First-principles data

Crystal & System & Functional & Remark & Result \\
\hline
Y_Al substitutional defect at the 180° DW on (10-10) in wz-AlN & zigzag wall with the IDB* structure, biaxial strain ⊥ c = +2%, q = 0, wall area 93 Å²/defect, wall planarity enforced during motion & r2SCAN+rVV10 & not checked against measurements & barrier for the wall to step through the defect (easier direction) 2.564 eV; barrier for the wall to step through the defect (harder direction) 2.770 eV; highest overall climb for the wall to pass the defect (easier direction) 2.674 eV; highest overall climb for the wall to pass the defect (harder direction) 2.770 eV; barrier for the same area of wall without the defect 2.525 eV \\
In_Al substitutional defect at the 180° DW on (21-30) in wz-AlN & IDB*, kink density 1 per 2.5 cells, wall displacement via kink migration, charge 0, wall coverage one defect per 82 Å² & PBEsol on r2SCAN+rVV10 geometries & not checked against measurements & barrier for the wall to step through the defect (easier direction) 0.884 eV; barrier for the wall to step through the defect (harder direction) 0.895 eV; highest overall climb for the wall to pass the defect (easier direction) 1.177 eV; highest overall climb for the wall to pass the defect (harder direction) 1.184 eV; barrier for the same area of wall without the defect 0.940 eV \\
H in place of O at the 180° domain wall on (010) in polar orthorhombic (Pca21) Hf0.5Zr0.5O2 & with the tetragonal pattern reversed and the polar layers in register, which is locally Pbca, cations ordered in planes that alternate along c, charge +1, defect at (0.25, 0.75, 0.25) of the non-polar parent's cell, 3-fold O site, one defect per 53 Å² of wall, wall moving with oxygen crossing the cation plane & PBEsol on r2SCAN+rVV10 geometries & not checked against measurements; uncorrected for its images' field, which can attract the wall & barrier for the wall to step through the defect (easier direction) 0.695 eV; barrier for the wall to step through the defect (harder direction) 0.784 eV; highest overall climb for the wall to pass the defect (easier direction) 0.862 eV; highest overall climb for the wall to pass the defect (harder direction) 0.866 eV \\
a vacancy of O at the 180° domain wall on (110) in polar orthorhombic (Pca21) Hf0.5Zr0.5O2 & with the tetragonal pattern reversed and the polar layers in register, cations ordered in planes that alternate along c, charge 0, defect at (0.25, 0.75, 0.25) of the non-polar parent's cell, 3-fold O site, one defect per 74 Å² of wall, wall moving with oxygen crossing the cation plane & LDA on r2SCAN+rVV10 geometries & not checked against measurements; depends on the cell's width & barrier for the wall to step through the defect (easier direction) 0.221 eV; barrier for the wall to step through the defect (harder direction) 0.454 eV; highest overall climb for the wall to pass the defect (easier direction) 0.549 eV; highest overall climb for the wall to pass the defect (harder direction) 0.550 eV; barrier for the same area of wall without the defect 0.257 eV \\
Yb_Ga substitutional defect at the 180° DW on (10-10) in wz-GaN & zigzag inversion domain boundary (IDB*), charge state q = 0, one defect per 99 Å² of wall, planar wall motion & PBEsol on r2SCAN+rVV10 geometries & not checked against measurements & barrier for the wall to step through the defect (easier direction) 3.203 eV; barrier for the wall to step through the defect (harder direction) 3.365 eV; highest overall climb for the wall to pass the defect (easier direction) 3.411 eV; highest overall climb for the wall to pass the defect (harder direction) 3.429 eV; barrier for the same area of wall without the defect 3.305 eV \\
180° domain wall on (010) in ferroelectric orthorhombic Pca2_1 Hf₀.₅Zr₀.₅O₂ with Er substituted for Hf at the wall & Pbca-like DW, reversed tetragonal mode, in-register polar layers, c-layered cations, q = -1, defect at nonpolar parent position (0, 0, 0), ADW = 53 Å² per defect, DW motion via the through-cation-plane O path & HSE06 on r2SCAN+rVV10 geometries & not checked against measurements; uncorrected for its images' field, which can attract the wall & barrier for the wall to step through the defect (easier direction) 0.962 eV; barrier for the wall to step through the defect (harder direction) 0.988 eV; highest overall climb for the wall to pass the defect (easier direction) 0.962 eV; highest overall climb for the wall to pass the defect (harder direction) 0.988 eV \\
Bi substituting for Pb at the 180° domain wall on (100) in tetragonal PbTiO₃ & epitaxially strained to SrTiO₃ (a and b fixed), charge state q = +1, defect at fractional coordinates (0, 0, 0) of the non-polar parent cell, one defect per 65 Å² of wall, planar wall motion & HSE06 on r2SCAN+rVV10 geometries & not checked against measurements; uncorrected for its images' field, which can attract the wall; may not be converged with the cell's length & barrier for the wall to step through the defect (easier direction) 0.267 eV; barrier for the wall to step through the defect (harder direction) 0.564 eV \\
Mg in place of Ga at the 180° domain wall on (21-30) in wurtzite GaN & an IDB* with a kink every 2½ cells, whose step moves those kinks, charge -1, one defect per 87 Å² of wall & PBEsol on r2SCAN+rVV10 geometries & not checked against measurements; uncorrected for its images' field, which can attract the wall & barrier for the wall to step through the defect (easier direction) 1.014 eV; barrier for the wall to step through the defect (harder direction) 1.018 eV; highest overall climb for the wall to pass the defect (easier direction) 1.181 eV; highest overall climb for the wall to pass the defect (harder direction) 1.238 eV \\
Sc_Ga substitutional defect at the 180° DW on (21-30) in wz-GaN & IDB*, kink density 1 per 2.5 cells, wall displacement via kink migration, charge 0, wall coverage one defect per 87 Å² & PBEsol on r2SCAN+rVV10 geometries & not checked against measurements & barrier for the wall to step through the defect (easier direction) 0.902 eV; barrier for the wall to step through the defect (harder direction) 0.907 eV; highest overall climb for the wall to pass the defect (easier direction) 1.223 eV; highest overall climb for the wall to pass the defect (harder direction) 1.246 eV; barrier for the same area of wall without the defect 1.095 eV \\
a vacancy of N at the 180° domain wall on (21-30) in wurtzite GaN & an IDB* with a kink every 2½ cells, whose step moves those kinks, charge +3, one defect per 87 Å² of wall & r2SCAN+rVV10 & not checked against measurements; one structure has almost no gap; the spin state differs between the structures; an electronic state is unsure; uncorrected for its images' field, which can attract the wall & barrier for the wall to step through the defect (easier direction) 0.434 eV; barrier for the wall to step through the defect (harder direction) 0.447 eV; highest overall climb for the wall to pass the defect (easier direction) 1.600 eV; highest overall climb for the wall to pass the defect (harder direction) 1.630 eV \\
La in place of Zr paired with a vacancy of O at the 180° domain wall on (010) in polar orthorhombic (Pca21) ZrO2 & with the tetragonal pattern reversed and the polar layers in register, which is locally Pbca, charge +1, defect at (0, 0, 0) and (-0.25, -0.25, -0.25) of the non-polar parent's cell, 3-fold O site, one defect per 54 Å² of wall, wall moving with oxygen crossing the cation plane & PBEsol on r2SCAN+rVV10 geometries & not checked against measurements; the defect changes its form as the wall passes; a layer can be half reversed, so the wall's places are only nominal; uncorrected for its images' field, which can attract the wall & barrier for the wall to step through the defect (easier direction) 0.641 eV; barrier for the wall to step through the defect (harder direction) 1.739 eV; highest overall climb for the wall to pass the defect (easier direction) 0.753 eV; highest overall climb for the wall to pass the defect (harder direction) 1.816 eV \\
Ge_Al substitutional defect at the 180° DW on (21-30) in wz-AlN & IDB*, kink density 1 per 2.5 cells, wall displacement via kink migration, charge +1, wall coverage one defect per 82 Å² & r2SCAN+rVV10 & not checked against measurements; uncorrected for its images' field, which can attract the wall & barrier for the wall to step through the defect (easier direction) 1.240 eV; barrier for the wall to step through the defect (harder direction) 1.242 eV; highest overall climb for the wall to pass the defect (easier direction) 1.326 eV; highest overall climb for the wall to pass the defect (harder direction) 1.331 eV \\